compound  space group  case  theory  remark  result
MnBeF4  I-4  -  PBE  -  maximum on-site magnetic moment 4.03 μB; saturation magnetisation μ_0M_s 0.00 T; energy of the lowest non-ferromagnetic order relative to the ferromagnetic state -0.4 meV per magnetic atom
CoTiB  P-62m  -  PBEsol  -  cell volume per atom 10 A^3/atom
strontium niobium oxynitride (SrNbO2N)  Ima2  -  r²SCAN+rVV10  -  cell volume per atom 13 A^3/atom
GaAsO3  R-3  -  HSE06  -  theoretical Eg^dir 5.16 eV
Hg3Na2O4  C2/m  -  r²SCAN  -  E_f -0.8 eV per atom
ZnLa2SiO6  R-3  -  PBE0  -  E_f -3.0 eV per atom
Cs3RbSi4  Cc  no spin  r²SCAN  -  theoretical density 3.19 g/cm³; cohesive energy 2.83 eV per atom
Zr3Rh  I-42m  -  r²SCAN  -  maximum on-site magnetic moment 0.13 μB; saturation magnetisation μ_0M_s 0.04 T; magnitude of the spin polarization at the Fermi level 6 %; energy of the lowest non-ferromagnetic order relative to the ferromagnetic state 3 meV per magnetic atom
Mn4LiO8  P2/m  -  r²SCAN+U  -  E_f -1.9 eV per atom
SmNiZn  P-62m  -  PBE  -  E_f -0.4 eV per atom
SrCs2Cl4  I4/mmm  -  r²SCAN0  -  theoretical Eg^dir 7.34 eV; theoretical density 2.99 g/cm³; formation energy with respect to competing phases 16 meV atom⁻¹
NaGeCl3  R3c  -  rev-vdW-DF2  -  net magnetization 0.0 μB/atom
InPt2Lu2  P4/mbm  -  PBE  -  net magnetization 0.0 μB/atom
SrPtGe3  I4mm  -  r²SCAN  -  theoretical density 8.07 g/cm³; formation energy with respect to competing phases -25 meV atom⁻¹; cohesive energy 4.48 eV per atom; N(EF) 0.30 per eV per atom
Sr2PO3F3  P1  -  r²SCAN  -  net magnetization 0.0 μB/atom
Pt3Pb2S2  R-3m  -  r²SCAN  -  E_f -0.4 eV per atom
GdInBi  P4/nmm  -  PBE  -  maximum on-site magnetic moment 6.93 μB; saturation magnetisation μ_0M_s 0.00 T; magnitude of the spin polarization at the Fermi level 0.0 %; energy of the lowest non-ferromagnetic order relative to the ferromagnetic state -3 meV per magnetic atom
SnRhMn  P4/nmm  -  r²SCAN  -  net magnetization 1.4 μB/atom
lithium cyanamide (Li2CN2)  P4_2/mnm  -  HSE06  -  theoretical band gap Eg 6.3 eV
Mn2TiSi6  C222  -  PBE  -  net magnetization 0.0 μB/atom
VMnK2O4  I-4  -  r²SCAN  the magnetic order is undecided  net magnetization 0.0 μB/atom
MnNiCu2O4  P2/m  -  r²SCAN+U  -  maximum on-site magnetic moment 2.78 μB; magnitude of the spin polarization at the Fermi level 22 %
Na2CN2  C2/m  -  HSE06  -  theoretical band gap Eg 4.3 eV
LiKPO3F  P6_3  -  HSE06  -  net magnetization 0.0 μB/atom
MgPtSi  Pnma  -  r²SCAN  -  cell volume per atom 16 A^3/atom
rhenium tetrachloride (ReCl4)  P2/m  -  r²SCAN+rVV10  -  maximum on-site magnetic moment 1.59 μB; saturation magnetisation μ_0M_s 0.00 T; energy of the lowest non-ferromagnetic order relative to the ferromagnetic state -47.9 meV per magnetic atom
InCo2Nb2  P4/mbm  -  r²SCAN  -  bulk modulus B0 172 GPa
RhVAs  Pnma  -  r²SCAN  -  centroid of the occupied rhodium d states -3.32 eV
PbMnMg  P4/nmm  -  r²SCAN  -  E_f 0.0 eV per atom
Sr2InTaO6  Fm-3m  -  r²SCAN  -  E_f -2.9 eV per atom
K3TaSnAs4  P21  -  r²SCAN  -  bulk modulus B0 14 GPa
BeLiAs  P6_3/mmc  -  r²SCAN+rVV10  -  shear modulus of elasticity 39.4 GPa; Young's modulus 94.6 GPa